First-principles data

formula, space group, system, method, result
zinc-blende SiSn, -, +2% uniaxial strain along [111], PBE, unit cell dimension a 6.096 Å; mass density 4.306 g cm⁻³; mean nearest-neighbor separation 2.633 Å; d_min(Si–first shell) 2.633 Å; d_max from Si to its first coordination shell 2.659 Å; mean transverse strain ε_trans -0.325 %
Al4 S2 Se1 Te1, "P3m1, No. 156", -, PBE0, calculated minimum vertical band gap 2.718 eV